Calculated properties

GW (G0W0 from r2SCAN) run on NiB4O7 (space group Cmcm) finished: calculated minimum direct band gap = 5.42 eV, calculated energy gap including spin-orbit interaction = 5.38 eV, spectral weight of the quasiparticle peak at the VBM = 0.74, quasiparticle weight at the conduction band minimum = 0.73